DFT results

P-6m2 WN(10-10) on Pnma BaSi2O5(100) was studied in r²SCAN+rVV10 with HSE06 band edges (remark: this method failed a lab check: a barrier's change between two metals on one substrate), where its n-type SBH equals 5.24 eV and its p-type SBH equals 1.44 eV.

Within r²SCAN+rVV10 with HSE06 band edges, CuAu(101) bonded to HfGeO4(112) is found to have an n-type SBH of 3.08 eV.

tetragonal Hf3Si2(100)/monoclinic ZnSiO3(110) was studied in r²SCAN+rVV10 with HSE06 band edges (remark: this method failed a lab check: a barrier's change between two metals on one substrate), where its n-type SBH equals 1.24 eV and its p-type SBH equals 4.31 eV.

Within r²SCAN+rVV10 with HSE06 band edges, orthorhombic PtSi(101)/tetragonal HfSiO4(101) (remark: this method failed a lab check: a barrier's change between two metals on one substrate) is found to have an n-type SBH of 4.33 eV and a p-type SBH of 2.96 eV.

Within r²SCAN+rVV10 with HSE06 band edges, cubic RuAl(100)/tetragonal ZnSb2O6(100) (remark: this method failed a lab check: a barrier's change between two metals on one substrate) is found to have an n-type SBH of -0.22 eV and a p-type SBH of 3.03 eV.

Within r²SCAN+rVV10 with HSE06 band edges, Pm-3m MgAg(110) on C2/c SrAl4O7(001) (remark: this method failed a lab check: a barrier's change between two metals on one substrate) is found to have an n-type SBH of 1.41 eV and a p-type SBH of 4.18 eV.

Within r²SCAN with HSE06 band edges, the ZrBi–ZnO(0001) interface (remark: this method failed its lab check) is found to have an n-type SBH of -0.97 eV and a p-type SBH of 3.47 eV.

Within r²SCAN+rVV10 with HSE06 band edges, monolayer MoSe2 on TaN(110) (remark: this method failed a lab check: a barrier's change between two contacts, against spectra) is found to have an n-type SBH of 0.591 eV and a p-type SBH of 1.214 eV.